Simulation summary

| Formula | Case | Functional | ⟨Ti–C⟩ [Å] | Shortest intermolecular hydrogen–hydrogen contact distance [Å] | Minimum intermolecular C–H distance [Å] | Shortest intermolecular carbon–carbon contact distance [Å] |
|---|---|---|---|---|---|---|
| solid Ti(C16H29Si)(C7H7) (C16H29Si has SMILES Cc1c(C(C)C)c(C(C)C)c(C)[c-]1[Si](C)(C)C, C7H7 has SMILES C1=CC=C[CH-]C=C1) | molecular crystal, space group Cmce, 4 formula units per primitive cell, hypothetical packing copied from the Zr analogue | rev-vdW-DF2 | 2.275 | 2.09 | 2.75 | 3.48 |